Computed values

* Li₅KO₃ in P4/nmm: r²SCAN+rVV10 ΔH_f -1.85 eV/atom
* anti-CdCl2-type diyttrium carbide: r²SCAN+rVV10 ΔH_f -0.43 eV/atom
* NpAu2Pb in Fm-3m: r²SCAN ΔH_f -0.46 eV/atom
* thallium fluoride (TlF) in P2₁3: r²SCAN+rVV10 ΔH_f -1.86 eV/atom; vs experiment: TlF (Pbcm): formation enthalpy -325 kJ/mol (298 K)
* Ca2Ir2Ge in Immm: PBE ΔH_f -0.57 eV/atom
* niobium diarsenide (NbAs₂) in C2/m: r²SCAN+rVV10 ΔH_f -0.64 eV/atom
* Bi₂IrHf₄Na in I4/mcm: r²SCAN ΔH_f -0.40 eV/atom
* MoLiNaO₄ in P31c: r²SCAN ΔH_f -2.25 eV/atom
* HgAu₂Th in Pmmn: r²SCAN ΔH_f -0.60 eV/atom
* Ba2CeO4 in Pbam: PBEsol ΔH_f -3.06 eV/atom
* Tl2Cd2O3 in C2/m: r²SCAN+rVV10 ΔH_f -0.85 eV/atom
* lanthanum cuprate (La₂CuO₄) in Cmce: r²SCAN ΔH_f -2.85 eV/atom